HgCdS2 [P-4m2, #115], pressurized to 8 GPa by PET-OMAD-S (machine-learned potential) (remark: without LO-TO splitting) => highest phonon wavenumber at q = 0 (without LO–TO splitting) 324 cm⁻¹
ZrSc2O [P63/mmc, #194] by DFT-PBEsol (remark: without LO-TO splitting) => highest phonon wavenumber at q = 0 (without LO–TO splitting) 400 cm⁻¹
AlB2N3 [Cm], at 10 GPa by rev-vdW-DF2 (remark: without LO-TO splitting) => highest phonon wavenumber at q = 0 (without LO–TO splitting) 1333 cm⁻¹
TaC2 [P6/mmm, #191], cell parameters taken from TaB2 by PET-MAD-S 1.6 (machine-learned potential) (remark: without LO-TO splitting) => highest phonon wavenumber at q = 0 (without LO–TO splitting) 389 cm⁻¹
NaAgCaSnS4 [I-4] by MACE-MPA-0 (machine-learned potential) (remark: without LO-TO splitting) => highest phonon wavenumber at q = 0 (without LO–TO splitting) 315 cm⁻¹
SnSi6C [P-42m, #111] by GFN1-xTB (tight binding) (remark: without LO-TO splitting) => highest phonon wavenumber at q = 0 (without LO–TO splitting) 474 cm⁻¹
Mg2BaO3 [Immm, #71], pressurized to 8 GPa by r2SCAN+D3(BJ) (remark: without LO-TO splitting) => highest phonon wavenumber at q = 0 (without LO–TO splitting) 599 cm⁻¹
AlInO3 [Pm-3m, #221] by DFT (LDA) (remark: without LO-TO splitting) => highest phonon wavenumber at q = 0 (without LO–TO splitting) 814 cm⁻¹
CaNiSn [P4/nmm] by PET-OMat-S (machine-learned potential) (remark: without LO-TO splitting) => highest phonon wavenumber at q = 0 (without LO–TO splitting) 199 cm⁻¹
Mn2InGa [P4/mmm], on the lattice of Ti2InGa by DFT-r2SCAN (remark: without LO-TO splitting) => highest phonon wavenumber at q = 0 (without LO–TO splitting) 188 cm⁻¹
NiPtFe [I4mm, #107], (110) biaxial strain, ε = +0.8% by DFT-r2SCAN (remark: without LO-TO splitting) => highest phonon wavenumber at q = 0 (without LO–TO splitting) 271 cm⁻¹
thortveitite (Sc2Si2O7), (100) biaxial strain, ε = +1.5% by DFT-PBEsol (remark: without LO-TO splitting) => highest phonon wavenumber at q = 0 (without LO–TO splitting) 1125 cm⁻¹
SnFBr [C2/m, #12] by vdW-DF (remark: without LO-TO splitting) => highest phonon wavenumber at q = 0 (without LO–TO splitting) 291 cm⁻¹
Ni2Mn [Fd-3m, #227] by DFT-HSE06 (remark: not the ground state; without LO-TO splitting) => highest phonon wavenumber at q = 0 (without LO–TO splitting) 399 cm⁻¹
Zr3S5Se [Cm, #8], cell parameters taken from Sn3S5Se by PET-MAD-S 1.6+D3(BJ) (machine-learned potential) (remark: without LO-TO splitting) => highest phonon wavenumber at q = 0 (without LO–TO splitting) 330 cm⁻¹
Mg4SrRb [F-43m, #216] by PET-OMAD-S (machine-learned potential) (remark: without LO-TO splitting) => highest phonon wavenumber at q = 0 (without LO–TO splitting) 210 cm⁻¹
ZnBe2Se2Te [I-4m2, #119] by PET-OMat-S (machine-learned potential) (remark: without LO-TO splitting) => highest phonon wavenumber at q = 0 (without LO–TO splitting) 534 cm⁻¹
Ag4PtCu [C2/m, #12] by DFT-PBEsol (remark: without LO-TO splitting) => highest phonon wavenumber at q = 0 (without LO–TO splitting) 204 cm⁻¹
NbW2 [Cmcm, #63], (100) biaxial strain, ε = -1.2% by DFT-PBEsol (remark: without LO-TO splitting) => highest phonon wavenumber at q = 0 (without LO–TO splitting) 270 cm⁻¹
Al4Ag [R-3m, #166] by PET-OMat-S (machine-learned potential) (remark: without LO-TO splitting) => highest phonon wavenumber at q = 0 (without LO–TO splitting) 326 cm⁻¹
Ga4InPAs4 [R3m, #160], (0001) biaxial strain, ε = -0.75% by DFT-PBEsol (remark: without LO-TO splitting) => highest phonon wavenumber at q = 0 (without LO–TO splitting) 355 cm⁻¹
ScB2C2 [I4/mcm, #140] by PET-MAD-S 1.6 (machine-learned potential) (remark: without LO-TO splitting) => highest phonon wavenumber at q = 0 (without LO–TO splitting) 1368 cm⁻¹
FeCe2KO6 [R-3, #148] by CHGNet 0.3.0+D3(BJ) (machine-learned potential) (remark: without LO-TO splitting) => highest phonon wavenumber at q = 0 (without LO–TO splitting) 654 cm⁻¹
Mg5SSe4 [Immm] by PET-OMat-S (machine-learned potential) (remark: without LO-TO splitting) => highest phonon wavenumber at q = 0 (without LO–TO splitting) 305 cm⁻¹
Al2In3P4Sb [R3m, #160] by GFN1-xTB (tight binding) (remark: without LO-TO splitting) => highest phonon wavenumber at q = 0 (without LO–TO splitting) 379 cm⁻¹
Sn3SiGe4 [Cm, #8] by GFN1-xTB (tight binding) (remark: without LO-TO splitting) => highest phonon wavenumber at q = 0 (without LO–TO splitting) 305 cm⁻¹
CrSrF6 [R-3, #148] by PET-OMat-S (machine-learned potential) (remark: doubtful: it relaxed to a cell whose proportions differ from the given one's by over 8%; without LO-TO splitting) => highest phonon wavenumber at q = 0 (without LO–TO splitting) 613 cm⁻¹
GaInAs2 [Pmc21, #26] by DFT-r2SCAN (remark: without LO-TO splitting) => highest phonon wavenumber at q = 0 (without LO–TO splitting) 254 cm⁻¹
Sn2TiS2Se4 [P-3m1], +3% biaxial strain in the (0001) plane, other dimensions held by r2SCAN+D3(BJ) (remark: without LO-TO splitting) => highest phonon wavenumber at q = 0 (without LO–TO splitting) 283 cm⁻¹
Zn2NiSi [I4/mmm, #139] by MACE-MPA-0 (machine-learned potential) (remark: without LO-TO splitting) => highest phonon wavenumber at q = 0 (without LO–TO splitting) 245 cm⁻¹
V2FePd5 [I4/mmm] by DFT-r2SCAN (remark: doubtful; without LO-TO splitting) => highest phonon wavenumber at q = 0 (without LO–TO splitting) 260 cm⁻¹
Ga2AlMo3Sb3 [Fmm2, #42] by DFT-r2SCAN (remark: without LO-TO splitting) => highest phonon wavenumber at q = 0 (without LO–TO splitting) 328 cm⁻¹